Calculated properties

With MACE-MPA-0 (machine-learned potential), we obtain for TaNbC (space group P3m1) (P3m1 order with 30% unlike pairs) a relative energy vs. the P3m1 ordering with 40% heteroatomic pairs of 0.580 meV/atom.
With PBE+D3(BJ), we obtain for Mg2CdZnO4 (space group P3m1) (30% unlike-species pairs, P3m1 ordering) (remark: doubtful: it includes the strain energy of another functional's geometry) a relative energy vs. the P3m1 ordering with 40% heteroatomic pairs of 4.259 meV/atom.
Calculations on InGaAl2P4 (space group P3m1) (20% unlike-species pairs, P3m1 ordering) with GFN1-xTB (tight binding) yield a relative energy vs. the P3m1 ordering with 40% heteroatomic pairs of 30.51 meV/atom.
Calculations on Hg4S2SeTe (space group P3m1) (10% unlike-species pairs, P3m1 ordering) with PBEsol yield a relative energy vs. the P3m1 ordering with 40% heteroatomic pairs of -0.659 meV/atom.
Calculations on MgCdZn2O4 (space group P3m1) (10% unlike-species pairs, P3m1 ordering) with SevenNet-0 (machine-learned potential) yield a relative energy vs. the P3m1 ordering with 40% heteroatomic pairs of 4.670 meV/atom.
Calculations on In2GaAlN4 (space group P3m1) (30% unlike-species pairs, P3m1 ordering) with PBEsol yield a relative energy vs. the P3m1 ordering with 40% heteroatomic pairs of -0.302 meV/atom.
With PET-OMAD-S (machine-learned potential), we obtain for Sn2S2SeTe (space group P3m1) (P3m1 order with 20% unlike pairs) (remark: doubtful: it includes the strain energy of another functional's geometry) a relative energy vs. the P3m1 ordering with 40% heteroatomic pairs of -4.090 meV/atom.
With MACE-MPA-0 (machine-learned potential), we obtain for Cd4S2SeTe (space group P3m1) (P3m1 order with 30% unlike pairs) a relative energy vs. the P3m1 ordering with 40% heteroatomic pairs of 1.173 meV/atom.
Calculations on TaNbSi2C4 (space group P3m1) (10% unlike-species pairs, P3m1 ordering) with PET-OMat-S (machine-learned potential) yield a relative energy vs. the P3m1 ordering with 40% heteroatomic pairs of -84.47 meV/atom.
Calculations on TaNb2WC2 (space group P3m1) (30% unlike-species pairs, P3m1 ordering) with optB86b-vdW (remark: doubtful: it includes the strain energy of another functional's geometry) yield a relative energy vs. the P3m1 ordering with 40% heteroatomic pairs of 1.218 meV/atom.
Calculations on MgCd2ZnS4 (space group P3m1) (20% unlike-species pairs, P3m1 ordering) with MACE-MPA-0 (machine-learned potential) yield a relative energy vs. the P3m1 ordering with 40% heteroatomic pairs of -1.079 meV/atom.